Crystal	Space group	Case	Theory	Remark	Result
cubic AuCaSrSb	F-43m	uniaxial strain ∥ [100]: +1.5%	PBEsol	-	wavenumber of the lowest-lying optical phonon at the Brillouin zone centre (negative if imaginary) 38.52 cm^-1
hexagonal AuLaSb	P6_3mc	-	PBEsol	-	wavenumber of the lowest-lying optical phonon at the Brillouin zone centre (negative if imaginary) 18.23 cm^-1
tetragonal NiPtHfSi2	I-4m2	-	GAM	-	wavenumber of the lowest-lying optical phonon at the Brillouin zone centre (negative if imaginary) 125.2 cm^-1
MgLi2SnTe4	I-4	-	PBEsol	-	wavenumber of the lowest-lying optical phonon at the Brillouin zone centre (negative if imaginary) 36.20 cm^-1
Cd3HgZn2Se6	P3m1	-	PBEsol	-	wavenumber of the lowest-lying optical phonon at the Brillouin zone centre (negative if imaginary) 19.85 cm^-1; direction-averaged lattice contribution to the thermal conductivity at 300 K 2.103 W m⁻¹ K⁻¹; κph(300 K) perpendicular to the c axis 2.433 W m⁻¹ K⁻¹; average lattice thermal conductivity of the isotopically pure crystal at 300 K 2.130 W m⁻¹ K⁻¹
tetragonal AlMoNb4	P4/mmm	-	HSE06	-	wavenumber of the lowest-lying optical phonon at the Brillouin zone centre (negative if imaginary) 96.11 cm^-1
tetragonal Hg3AuCa	I4mm	in the CaAuZn3 lattice	HSE06	-	wavenumber of the lowest-lying optical phonon at the Brillouin zone centre (negative if imaginary) 30.90 cm^-1
orthorhombic PtTa	Pmma	uniaxial strain ∥ [001]: -1%	EAM (force field)	doubtful: it relaxed to a cell whose proportions differ from the given one's by over 8%	wavenumber of the lowest-lying optical phonon at the Brillouin zone centre (negative if imaginary) -71.61 cm^-1
tetragonal Al4PAs2Sb	P-42m	-	PET-OMAD-S (machine-learned potential)	-	wavenumber of the lowest-lying optical phonon at the Brillouin zone centre (negative if imaginary) 76.86 cm^-1; direction-averaged lattice contribution to the thermal conductivity at 300 K 33.37 W m⁻¹ K⁻¹; κph(300 K) perpendicular to the c axis 32.80 W m⁻¹ K⁻¹; c-axis lattice thermal conductivity at 300 K 34.51 W m⁻¹ K⁻¹; average lattice thermal conductivity of the isotopically pure crystal at 300 K 33.91 W m⁻¹ K⁻¹
Bi3SbS4Br4	P1	-1.2% biaxial strain in the (100) plane	SevenNet-0+D3(BJ) (machine-learned potential)	-	wavenumber of the lowest-lying optical phonon at the Brillouin zone centre (negative if imaginary) 32.64 cm^-1
cubic Al2MoNaF6	Fm-3m	in the NaMoTl2F6 lattice	PBEsol	-	wavenumber of the lowest-lying optical phonon at the Brillouin zone centre (negative if imaginary) -155.8 cm^-1
tetragonal BaCsBr3	I4/mcm	-	LDA	-	wavenumber of the lowest-lying optical phonon at the Brillouin zone centre (negative if imaginary) -31.00 cm^-1
Cu4Zn2Sn2Se7S	P1	at 1.5 GPa	r2SCAN	-	wavenumber of the lowest-lying optical phonon at the Brillouin zone centre (negative if imaginary) 40.81 cm^-1
orthorhombic PbZnCu2S2Se2	Fmm2	-	PBEsol	-	wavenumber of the lowest-lying optical phonon at the Brillouin zone centre (negative if imaginary) 57.48 cm^-1
Ge3O4	P21/c	-0.75% uniaxial strain along [001]	rVV10	-	wavenumber of the lowest-lying optical phonon at the Brillouin zone centre (negative if imaginary) 95.95 cm^-1
In2CuO4	P4/ncc	on the lattice of Bi2CuO4	PBEsol	-	wavenumber of the lowest-lying optical phonon at the Brillouin zone centre (negative if imaginary) 21.83 cm^-1